Simulation summary

Compound; Symmetry; System; Functional; Remark; Result
amorphous Si3N4 with 4.3 NH2 and 4.3 NH per nm²; -; "reaction N-H* + Ru(EtCp)2 → N-Ru(EtCp)* + EtCpH (Ru(EtCp)2 = bis(ethylcyclopentadienyl)ruthenium) at a full inhibitor layer of trichloro(propyl)silane (bound by Si(nPr)Cl3 + H* → SiC3H7Cl2* + HCl; 2.6 per nm²), less one molecule per cell,, 1.16 nm² cell, gas at 10 Pa"; transition-state theory on r2SCAN+rVV10; "not checked against measurements; its edge-sharing tetrahedra may be unusually reactive; one patch of a glass that a learned potential made; the slab has a lower form; with estimated vibrations"; "Ea(from adsorbed state, 250 °C) in the Arrhenius rate law 3.57 eV; log10(ν / s⁻¹) of the reaction out of the adsorbed state at 250 °C 12.9; log k (base 10, k in s⁻¹) for the surface reaction from the adsorbed state at 250 °C -21.4; decadic logarithm of the reverse reaction rate constant, k in s⁻¹, at 250 °C 6.5; base-10 logarithm of the reactive sticking coefficient, 250 °C -33.5"
amorphous form of InGaZnO4; -; "Zn atom (bonded to 4 O; 3.92 Å from the defect) at an O vacancy (charge +2; the missing O was bonded to 1 In and 3 Zn; nearest metals Zn at 2.0 Å, Zn at 2.1 Å, In at 2.3 Å, Zn at 2.6 Å and In at 3.2 Å)"; HSE06 on r2SCAN geometries; "such values missed their lab check; a learned potential made the glass"; nuclear quadrupole coupling constant C_Q of ⁶⁷Zn 29.3 MHz
HF on AlN(0001) where each top Al atom carries either OH (three in four) or H2O (one in four); -; not dissociated, surface concentration 1.00E14 cm-2; r2SCAN+rVV10; "the slab has an unscreened polarization field; the surface is metastable, as it has a lower form; at best metastable, as a reacted form is lower in r2SCAN+rVV10"; "minimum H-bond length, adsorbate F-H···O (H···acceptor distance) 1.28 Å; maximum adsorption-induced F–H bond length change 0.147 Å"
cleavage of the Si–C bond in Si(OH)2F-CH3, a molecular model of low-k organosilicate glass, by aqueous HF; -; extra explicit waters: 3, etchant: 1 M, mechanism: associative; ωB97M-V/SMD//B3LYP-D4; this method missed its lab check; "gas-phase electronic term ΔE‡_gas of the Gibbs energy of activation at 25 °C 130.9 kJ/mol; solvation contribution to the Gibbs free energy of activation (implicit solvent, 25 °C) -33.9 kJ/mol; ZPE contribution to ΔG‡ at 25 °C 3.1 kJ/mol; thermal correction to ΔH‡ at 25 °C (ZPE not included) -1.2 kJ/mol; entropic contribution (−TΔS‡) to the Gibbs free energy of activation at 25 °C 51.6 kJ/mol"
the reaction 3 IrCl(CO)3(g) + 13/2 SiH4(g) → Ir3Si5(s) + 3/2 SiCl2(g) + 9 CO(g) + 13 H2(g); -; -; r2SCAN+rVV10//rev-vdW-DF2; this method missed its lab check, putting depositions too far uphill; "electronic energy change of the reaction, ΔE 0.04 eV; ΔG_rxn (200 °C, each gas at 1 bar) -8.80 eV; ΔG_rxn (300 °C, each gas at 1 bar) -10.45 eV; ΔG_rxn (400 °C, each gas at 1 bar) -12.12 eV"
the reaction MoHCp2* → MoH(Cp)* + (Cp)* on Si-terminated hexagonal MoSi2(10-11); -; -; RPBE//rev-vdW-DF2; "the surface itself rearranges; a stray imaginary mode, so a lower structure may lie near; no saddle was found on the path"; activation energy along the proposed path, from the adsorbed reactant 0.08 eV
YAl2; Fd-3m; Al-rich by 0.2 at.%; r2SCAN + dilute-defect thermodynamics; this method missed its lab check on diffusion in compounds; "sum of effective vacancy formation energy and migration energy for diffusion via Al vacancies at 300 °C 3.28 eV; sum of effective vacancy formation energy and migration energy for diffusion via Y vacancies at 300 °C 1.15 eV; Arrhenius activation energy of Al antisite-vacancy pair diffusion at 300 °C, including defect formation and migration 2.13 eV; Arrhenius activation energy of Y antisite-vacancy pair diffusion at 300 °C, including defect formation and migration 7.22 eV; Q_eff for diffusion via divacancies at 300 °C, E_f + Em 3.48 eV; total effective activation energy Q for diffusion by Al_i at 300 °C, sum of interstitial formation and migration terms 3.54 eV"
clean Ru(0001); -; "MoO2Cl2 adsorbed on a full inhibitor layer of 3-hexyne (bound by hexyne → C6H9* + ½ H2; 3.2 per nm²), slab cell with a surface area of 1.57 nm²"; transition-state theory on optB88-vdW//r2SCAN+rVV10; "not checked against measurements; with estimated vibrations"; "Arrhenius activation energy for molecular desorption (400 °C) 0.57 eV; base-10 logarithm of the rate constant for desorption of the intact molecule in s⁻¹ at 250 °C 10.9; base-10 logarithm of the rate constant for desorption of the intact molecule in s⁻¹ at 400 °C 12.1; base-10 logarithm of the rate constant for desorption of the intact molecule in s⁻¹ at 550 °C 12.9"
(0001)-oriented α-quartz SiO2 with 2 Cl in place of each of 2.8 O atoms per nm² of its originally bare, siloxane-bridged surface; -; reaction O(surface) + Cl2(g) → 2 Cl(surface) + 1/2 O2(g), A = 1.44 nm² per surface cell; r2SCAN+rVV10; "not checked against measurements; a rebuilt layer, which a real surface needn't reach"; avg. reaction energy, zero to current coverage 0.77 eV
amorphous Ga-Zn oxide (Ga:Zn = 1:2); -; Zn atom (bonded to 5 O at 2.07 to 2.39 Å), defect-free, quenched sample 1; r²SCAN; "such values missed their lab check; a learned potential made the glass"; "nuclear quadrupole coupling constant C_Q of ⁶⁷Zn 19.8 MHz; ηQ 0.08"
an isolated pair of neutral O and Sb atoms; -; lowest electronic state found, relative to the separate atoms; scalar-relativistic ωB97M-V; not checked against measurements; "interaction energy at a separation of 0.5 Å 835.2 eV; interaction energy at a separation of 0.6 Å 469.6 eV; interaction energy at a separation of 0.7 Å 277.3 eV; interaction energy at a separation of 0.8 Å 171.3 eV; interaction energy at a separation of 0.9 Å 108.9 eV; interaction energy at a separation of 1 Å 68.09 eV"
Si–N bond cleavage by H2O, aided by H2PO4⁻(aq), in the Si(NHSiH3)2F-NHSiH3 cluster model of silicon nitride; -; extra explicit waters: 3, etchant: 1 M, mechanism: associative; ωB97M-V/C-PCM//B3LYP-D4; "this method missed its lab check; the change with temperature is unreliable; ωB97M-V's Si-N barriers are far below those from measured etch rates"; "log10 k (Eyring, per bond, k in s⁻¹, 80 °C, 1 M etchant) 3.6; log10 k (Eyring, per bond, k in s⁻¹, 160 °C, 1 M etchant) 3.2"
clean TiN(100); -; "surface Ti atom (bonded to 5 N, and to F of the adsorbate; 0.1 Å above the adsorbate-free surface's top heavy atom; one of 2 alike) beside reacted octafluorocyclobutane (split into C4F6 (on Ti) and 2 × F (on Ti)), coverage = 0.86/nm2"; PBEsol ΔSCF on r2SCAN+rVV10 geometries; "its lab check passed, but had no case like this; other products may be lower"; binding energy offset of the titanium 2p3/2 photoemission peak from the substrate's own peak 0.72 eV
a free-standing (100) film of 6 cation layers cut from non-polar orthorhombic (Pbcn) HfO2; -; indexed on a 4.9 × 5.7 × 5.2 Å cell, at +3% biaxial strain, bare; HSE06 on r2SCAN+rVV10 geometries; "not checked against measurements; the k-mesh can miss a band edge"; "average ionization potential of the two surfaces 8.62 eV; electron affinity averaged over both surfaces 2.76 eV; calculated E_gap (counting any surface states) 5.86 eV"
B2 ZnLu; -; -; r2SCAN + Boltzmann transport with electron-phonon scattering; "this method missed its lab check on Hall coefficients for a constant mean free path; may not be converged"; "ordinary Hall coefficient R0 in the weak-field limit at 295 K (negative for electron-like carriers) -0.093 ×10⁻¹⁰ m³/C; Hall mobility limited by electron-phonon scattering at T = 295 K 0.47 cm²/(V s)"
amorphous ternary oxide containing indium and zinc in a mole ratio of 2 to 1; -; "In atom (bonded to 6 O; 3.39 Å from the defect) at interstitial H (charge -1; as H on metal; nearest metals Zn at 1.7 Å, In at 1.8 Å, Zn at 3.0 Å, In at 3.2 Å and In at 3.3 Å)"; r²SCAN; "not checked against measurements; a learned potential made the glass; usually not the lowest form at this charge; without the cell's charged background, about 0.2 eV higher per unit of positive charge; with the core hole its sign may differ"; "In 1s BE shift (initial state only) vs. mean In BE of the defect-free film -0.42 eV; defect-induced initial-state shift in the In 1s binding energy of the same atom 0.03 eV"